MS-B86bl gives Ru5Si in Cmmm (remark: doubtful: it includes the strain energy of another functional's geometry) a formation energy of 0.00 eV per atom.
r2SCAN+SOC predicts that ScZrSi2As2 in P4mm has a density of states within about 0.2 eV of the Fermi level of 0.498 states/eV per atom.